First-principles data

r2SCAN meta-GGA gives Al₃As₅CdPb (R3m, No. 160) a mass per unit volume of 5.02 g cm⁻³, a formation energy with respect to competing phases of 164 meV atom⁻¹ and an energy of cohesion of 3.17 eV atom⁻¹. r2SCAN meta-GGA gives Al₄Li₂TaTi (P4/mmm, No. 123) a modulus of rigidity (G) of 70 GPa and a Young's modulus of 164 GPa. r2SCAN meta-GGA predicts that BiInO₇Y₂ (C222₁, No. 20) has a mass per unit volume of 6.70 g cm⁻³ and an energy of cohesion of 5.41 eV atom⁻¹. DFT (PBEsol) gives Li₂₄NiP₄Zn₇ (P3m1, No. 156) a ΔHf of -0.37 eV atom⁻¹. r2SCAN meta-GGA predicts that LaO₂₈Ta₄TcY₁₀ (P2, No. 3) has a V/N of 13.3 A^3/atom. r2SCAN meta-GGA predicts that MnCo3Si6 (Immm) has a V/N of 11.6 A^3/atom. r2SCAN meta-GGA gives La₇NaRh₄Ru₃Si₅ (Imm2, No. 44) a bulk modulus K of 49 GPa. derived from HSE06, and from the study of a defect (r²SCAN+rVV10, against HSE06's band edges, with one trapped carrier's self-interaction removed) predicts that In_{Sn} in HfI₁₈Mg₃Sn₄ (P3, No. 143) has an energy distance of the dopant acceptor level from the valence or conduction band edge, whichever is closer of 1.22 eV. HSE06 hybrid DFT predicts that Ba₂N₂O₅SrTa₂ (I4/mmm, No. 139) has a computed E_gap of 2.25 eV. r2SCAN meta-GGA predicts that neutral V_{N} in N₁₄O₈Si₁₅ (Cc, No. 9) (nitrogen-rich environment) has a formation energy E_f of 5.26 eV. r2SCAN meta-GGA predicts that FeMn₂Rh₄Sn (Pmmn, No. 59) has a net magnetization of 1.75 μB/atom. r²SCANh gives Ca16AuTi15O48 (P1) a V/N of 11.3 A^3/atom. HSE06 hybrid DFT predicts that O₄₇Si₂₄ (P2, No. 3) has a computed minimum vertical gap between the valence and conduction bands of 6.55 eV. HSEsol gives BaMg16Zn15Te32 (I-42m) a mass per unit volume of 4.65 g cm⁻³ and a formation energy with respect to competing phases of 42 meV atom⁻¹. r²SCAN+rVV10 gives the (010) surface of VSbO4 (C2/c) (remark: perhaps lowered by a distortion) a surface formation energy of 0.32 J/m2. r2SCAN meta-GGA gives Ag₉O₂₄Sb₈ (Pm, No. 6) a V/N of 13.5 A^3/atom. r2SCAN meta-GGA gives Al₅Ni₆RuSi₃ (R3m, No. 160) a V/N of 12.2 A^3/atom. r2SCAN meta-GGA predicts that a (010) slab of LiAlF₄ (lithium aluminum tetrafluoride) (P2₁/c, No. 14) has a surface formation energy of 0.70 J/m2. HSE06 hybrid DFT predicts that AlCl₈Nb (Immm, No. 71) has a computed minimum vertical gap between the valence and conduction bands of 3.55 eV and a computed SOC-corrected band gap of 3.48 eV. HSE06 hybrid DFT predicts that Lu₂O₅Ti (Cmcm, No. 63) has a computed E_gap of 4.81 eV. r2SCAN meta-GGA gives Pt2CuB (P63/mmc) a ΔHf of -0.15 eV atom⁻¹. r2SCAN meta-GGA predicts that GaLi₁₃Nb₁₄O₂₈(0001) surface (P3̄, No. 147) (remark: may be polar) has a surface formation energy of 0.86 J/m2. r2SCAN meta-GGA gives Pd₂Se(211) surface (Pnma, No. 62) a WF of 5.10 eV. r2SCAN meta-GGA predicts that C₂LuO₄Ti₄(112̄) surface (P2/m, No. 10) has a surface formation energy of 1.22 J/m2.